Simulation summary

- trigonal CdSb₄Se₄ [#164]: r2SCAN+D4 atomic volume 28.0 Å^3/atom